Computed values

Crystal & Space group & System & Theory & Result \\
\hline
SiC & P-4m2 & +1% biaxial strain in the (001) plane, other dimensions held & MEAM (force field) & strain energy 3.249 meV/atom; average in-plane stress (tensile positive) 4.924 GPa \\
In4BNP4 & R3m, #160 & uniaxial strain ε = -1.2% along [0001] & r2SCAN & strain energy 1.575 meV/atom; stress along the uniaxial loading direction (positive for tension) -1.976 GPa \\
Pb7S3SeTe3 & R3m, #160 & biaxially strained by -4.5% in the (10-10) plane, cell otherwise fixed & PBEsol & strain energy 50.80 meV/atom; average in-plane stress (tensile positive) -6.818 GPa \\
B7N4P3 & I-4m2, #119 & uniaxial strain ε = +2% along [100] & PET-MAD-S 1.6 (machine-learned potential) & strain energy 4.567 meV/atom; stress along the uniaxial loading direction (positive for tension) 8.842 GPa \\